| Formula | Symmetry | Theory | Remark | Mixing energy relative to Cu3BiTe4 and Cu3SbTe4 in the I-42m structure [meV/atom] |
|---|---|---|---|---|
| Cu6BiSbTe8 | Amm2 | HSE | doubtful: it includes the strain energy of another functional's geometry | 1.030 |